Calculated properties

G₀W₀@HSE06 (with r²SCAN's spin-orbit coupling added) gives Hf3AsN3 in C2/m (start: HSE06) a minimum direct G0W0 band gap with spin-orbit coupling (HSE06 starting point) of 1.79 eV and an Eg^dir − Eg (HSE06+G0W0, with SOC) of 0.67 eV. G₀W₀@HSE06 (with r²SCAN's spin-orbit coupling added) gives Cs2Te2 in Pbam (start: HSE06) a minimum direct G0W0 band gap with spin-orbit coupling (HSE06 starting point) of 2.72 eV and an Eg^dir − Eg (HSE06+G0W0, with SOC) of 0.09 eV. G₀W₀@HSE06 (with r²SCAN's spin-orbit coupling added) predicts that La4Si4O13 in P-1 (start: HSE06) has a minimum direct G0W0 band gap with spin-orbit coupling (HSE06 starting point) of 7.00 eV and an Eg^dir − Eg (HSE06+G0W0, with SOC) of 0.00 eV. G₀W₀@HSE06 (with r²SCAN's spin-orbit coupling added) gives Ag₂GeTeO₆ in #146 (start: HSE06) a minimum direct G0W0 band gap with spin-orbit coupling (HSE06 starting point) of 2.82 eV and an Eg^dir − Eg (HSE06+G0W0, with SOC) of 0.03 eV. G₀W₀@HSE06 (with r²SCAN's spin-orbit coupling added) gives ordered CdGa₀.₅Al₀.₅AsS in #4 (start: HSE06) a minimum direct G0W0 band gap with spin-orbit coupling (HSE06 starting point) of 2.36 eV and an Eg^dir − Eg (HSE06+G0W0, with SOC) of 0.00 eV.